Simulation summary

* monoclinic copper mercury indium telluride (CuHgInTe3) (Cm), (010) face, 4.4 Å thick layer: DFT-HSE06 computed band gap 1.89 eV
* monoclinic niobium chromium telluride (NbCrTe5) (P21/m): HISS computed band gap 0.00 eV
* ZrTe2 (R-3m), sheet, 2 layers: HSEsol+SOC computed band gap 0.00 eV
* tetragonal francium tin iodide (Fr2SnI4) (I4/mmm), (001) face, 9.6 Å thick layer: DFT-HSE06 computed band gap 1.44 eV